Calculated properties

Compound & Space group & System & Functional & Shear modulus μ [GPa] & Elastic modulus (E) [GPa] \\
\hline
scheelite-type NaReO4 & - & - & r2SCAN+rVV10 & 19 & 50 \\
NbNi4Ga3 & Im-3m & - & PBE & 45 & 124 \\
Cs3Al4Rh2F21 & C222_1 & - & r2SCAN+rVV10 & 30.5 & 75.9 \\
Cr4AlGeC2 & P-6m2 & - & r²SCAN & 89 & 213 \\
C14 Laves phase DyMg2 & - & - & PBE & 22 & 56 \\
Gd2CI & P63/mmc & - & r²SCAN & 45 & 110 \\
WRe2O6 & Pbcn & - & r²SCAN & 162 & 408 \\
pyrolusite (MnO2) & - & - & r2SCAN+U & 119 & 308 \\
Li2Eu2H5F & P4/mmm & - & r²SCAN & 51.7 & 118 \\
MoFeP & Pnma & - & r²SCAN & 154 & 391 \\
K3CoO4 & Pnma & - & r2SCAN+U & 14 & 38 \\
YCd2 & P4/nmm & - & r²SCAN & 26 & 69 \\
K2HgBr4 & P21 & - & r2SCAN+rVV10 & 6 & 16 \\
V8Ir & R-3 & no spin & r²SCAN & 56.5 & 156 \\
TaFeGe & Pnma & - & r²SCAN & 86.7 & 225 \\
RbCo2GeO6 & P312 & - & r2SCAN+rVV10 & 38 & 99 \\